[GGA-PBEsol] ZnMg3Se3Te [Cm, No. 8]: vt (polycrystal) = 1.980 km s⁻¹, θD^el = 221.6 K
[LDA+U] VH4O2Cl2 [C2/m, No. 12] (remark: not the ground state): magnetization M = 0.33 μ_B/atom
[r2SCAN+SOC] Cu2Te2S [C2/m, No. 12]: E_f = -0.05 eV/atom
[HISS] Pb3Si2Ge [Cm, No. 8]: computed band gap Eg = 0.00 eV
[HSE06+D3(BJ)] 1T-HfTe2, under 0.5 GPa: electronic DOS in a window of about ±0.2 eV centered on the Fermi energy = 0.184 states/eV per atom, mean Fermi velocity ⟨vF⟩ = 4.789 10⁵ m/s
[DFT-LDA] Ti2MoCu [Fm-3m]: E_f = -0.14 eV/atom
[r²SCAN] Al3Cu3SiSe8 [P-4, No. 81]: average electron effective mass = 0.21 m_e
[r²SCAN] NiCoP [P4/nmm, No. 129]: E_f = -0.49 eV/atom
[GGA-PBEsol] rock-salt SnSe [Fm-3m, No. 225], +2.4% strain applied along the [110] axis: strain energy = 2.778 meV atom⁻¹, uniaxial stress σ (positive in tension) = 1.423 GPa
[r²SCAN] NiPdMg2 [P4/mmm, No. 123]: E_f = -0.39 eV/atom
[r2SCAN+SOC] InAgZr [Cmcm, No. 63]: electronic DOS in a window of about ±0.4 eV centered on the Fermi energy = 0.642 states/eV per atom
[optB88-vdW] MgCa2Te2S [Immm, No. 71]: volume per atom = 27.4 Å³ per atom
[HSE] Sn5S2Se2Te [R3m, No. 160]: volume per atom = 27.5 Å³ per atom
[r2SCAN+SOC] ZnAgAu2 [P4/mmm, No. 123], under 4 GPa: volume per atom = 15.9 Å³ per atom
[HSE] Al5N2P3 [R3m, No. 160]: computed band gap Eg = 0.59 eV
[GAM] BiLu2SbO6 [R3, No. 146] (remark: doubtful: it includes the strain energy of another functional's geometry): mixing energy relative to LuBiO3 and LuSbO3 in the R3c structure = 7.910 meV atom⁻¹